With r²SCAN on HSE06 geometries, we obtain for the complex formed by a boron-on-silicon substitution and a fluorine-on-carbon substitution in 4H-silicon carbide (space group P6$_3$mc, #186) (4H polytype, charge +1, spin 1/2, on the hexagonal site of Si and the quasi-cubic site of C, about C1 symmetry, nucleus: F with 2 Si at 1.83 to 1.85 Å, part of the defect, 2.57 Å from the atom with the most spin) (remark: this charge is never the stable one) a spin density integrated over the atom's Voronoi cell of 0.104 electrons. With DD-PBE0 on HSE06 geometries, we obtain for a selenium-on-oxygen substitution in monoclinic hafnium dioxide (space group P2$_1$/c, #14) (charge -1, spin 1/2, on the O site with 3 Hf at a mean 2.08 Å, about C1 symmetry, nucleus: Hf with 7 O at 2.05 to 2.27 Å, 3.09 Å from the atom with the most spin) a spin density integrated over the atom's Voronoi cell of 0.172 electrons.